Simulation summary

- WSSe, sheet: MS2 (remark: doubtful) electron affinity (EA) 3.39 eV
- HfSnS2Se2, ultrathin sheet, +2% uniaxial strain in its plane, at right angles to a shortest lattice vector, other dimensions held: MS2 (remark: doubtful) electron affinity (EA) 6.17 eV
- SnGeTe2, ultrathin sheet, +2% biaxial strain in its plane: revPBE (remark: doubtful) electron affinity (EA) 3.35 eV
- As2S3 (arsenic(III) sulfide), ultrathin sheet, +2% uniaxial strain in its plane, at right angles to a shortest lattice vector: PBEsol+D3 electron affinity (EA) 3.77 eV
- MoSe2 (molybdenum diselenide), ultrathin sheet: HSE06@PBE electron affinity (EA) 3.43 eV
- Bi (bismuth), ultrathin sheet: HSE06@PBE electron affinity (EA) 3.38 eV
- LaYGeI2, ultrathin sheet, -1.5% biaxial strain in its plane: PW91+SOC (remark: doubtful) electron affinity (EA) 4.57 eV
- GeBi2Te4, sheet, -1% uniaxial strain along a shortest lattice vector: PW91 electron affinity (EA) 4.13 eV
- SnGeBi4Se8, ultrathin sheet: DFT (r2SCAN) (remark: doubtful: the k-points may have missed a band edge, or a crossing of bands) electron affinity (EA) 5.87 eV
- Sb2Se2Te, ultrathin sheet, +4.5% biaxial strain in its plane: DFT (PBEsol) (remark: doubtful) electron affinity (EA) 4.96 eV
- AlIn4GaTe3Se3, ultrathin sheet, -1.5% biaxial strain in its plane: HSE06@PBE (remark: doubtful) electron affinity (EA) 3.45 eV
- NaGaI4, sheet: DFT (PBEsol) electron affinity (EA) 4.98 eV
- SnSb2Te4, ultrathin sheet, +6% uniaxial strain in its plane, at right angles to a shortest lattice vector, other dimensions held: DFT (LDA) electron affinity (EA) 5.04 eV
- W2Se3S, sheet, +3% uniaxial strain along a shortest lattice vector, other dimensions held: DFT (PBE) electron affinity (EA) 3.86 eV
- PbSnS2, ultrathin sheet, +1.5% biaxial strain in its plane: WC (remark: doubtful) electron affinity (EA) 3.52 eV
- CuInSe2 (copper indium diselenide), ultrathin sheet, on the lattice of CuInTe2: PBEsol+D3(BJ) electron affinity (EA) 4.22 eV